Computed values

## RuCl2(CO)3 adsorbed on Si-precovered Ru(0001) with 12.6 Si atoms per nm², 1.59 nm² surface supercell
rev-vdW-DF2 results
remark: this method missed its lab check on clean surfaces; the surface itself rearranges; an adsorbed state may be short-lived; it may split as it lands; the layer has a lower arrangement that the search missed; the search may have missed a lower arrangement of the layer; the clean surface's cell may differ in width
change in adsorption energy relative to the clean surface (positive = weaker binding): 1.67 eV